WNbSeSTe₂ [P3m1] by PET-OMat-S (machine-learned potential) (remark: doubtful: it includes the strain energy of another functional's geometry) -> excess enthalpy over a mechanical mixture of P3m1 WNbS₂Te₂ and P3m1 WNbSe₂Te₂ 10.79 meV atom⁻¹
W2Nb2Se3STe4 [P3m1] by PET-OMat-S (machine-learned potential) (remark: doubtful: it includes the strain energy of another functional's geometry) -> excess enthalpy over a mechanical mixture of P3m1 WNbS₂Te₂ and P3m1 WNbSe₂Te₂ 6.405 meV atom⁻¹